Computed values

compound & space group & method & remark & hole mass (harmonic mean over directions) [m_e] \\
\hline
monoclinic Rh$_{2}$Bi$_{2}$SeS & P2$_{1}$, monoclinic & r2SCAN+SOC & doubtful & 0.369 \\